DFT results

We ran r2SCAN+rVV10 on a shorted MIM capacitor with a wurtzite Al₀.₇₅Sc₀.₂₅N(0001) dielectric and V(110) electrodes (N = 8 cation planes, ordered supercell with zigzag chains of the less abundant cation, bcc V adapted to the film's in-plane lattice, single domain) (remark: not checked against measurements; the electrode is strained by up to 5.3%; an interface reacted) and found that its out-of-plane zero-field polarization of the structure in the film's middle (counted from the layered hexagonal structure) is 119.9 μC/cm², its electric displacement field in the film's middle is 121.5 μC/cm² and its out-of-plane strain in the film's middle (relative to the bulk at the same in-plane lattice) is 0.4 %.

When a hexagonal wurtzite Ga₀.₆₇Sc₀.₃₃N(0001) slab between the Ru-terminated (001) surfaces of two RuAl electrodes shorted together (8 cation planes, zigzag-chain ordered alloy of the minority cation, CsCl-type RuAl clamped to the film's in-plane lattice parameter, single-domain film) is calculated with r2SCAN+rVV10 (remark: not checked against measurements; an interface reacted), the out-of-plane zero-field polarization of the structure in the film's middle (counted from the layered hexagonal structure) is 113.4 μC/cm², the electric displacement field in the film's middle is 111.7 μC/cm² and the out-of-plane strain in the film's middle (relative to the bulk at the same in-plane lattice) is 0.0 %.